First-principles data

Compound & Space group & System & Theory & Nearest Cl–Cu separation [Å] & off-center displacement of Cl [Å] \\
\hline
cubic copper & Fm-3m & Zr-Cl pair (Zr on Cu's site and Cl on Cu's site), 108-site supercell, 4.59 Å apart, on lattice sites 4.37 Å apart, sharing 2 host neighbours & DFT-r2SCAN & 2.47 & 0.20 \\